Calculations on RhFeNb6 [I4/mmm] with r2SCAN yield a nearest neighbours (Nb–Fe) of 2.77 Å, a nearest neighbours (Nb–Rh) of 2.77 Å and a nearest neighbours (Nb–Nb) of 2.80 Å.